Simulation summary

At the transition-state theory on rev-vdW-DF2//r2SCAN+rVV10 (no better than guessing on published processes) level, the initial uptake of HfCl4 after the inhibitor (dimethylamino)trimethylsilane (100 Pa; a full layer wherever it stays) on clean Cu(111) compared with amorphous SiO2 with an OH density of 4.1 nm⁻² (10 Pa precursor partial pressure) (remark: this method missed its lab check on sticking probabilities; first steps on ideal surfaces, not a film's selectivity; one patch of a glass that a learned potential made; the limits are for a further step that takes 1 s or no time; the slab has a lower form; this approach missed its lab check on selectivity; uptake on SiO2 may be too high) shows a lower limit of log10 of the uptake rate on Cu(111) over that on SiO2 (150 °C) of 7.7, a lower limit of log10 of the uptake rate on Cu(111) over that on SiO2 (250 °C) of 4.1, a upper limit of log10 of the uptake rate on Cu(111) over that on SiO2 (150 °C) of 16.5 and a upper limit of log10 of the uptake rate on Cu(111) over that on SiO2 (250 °C) of 14.3.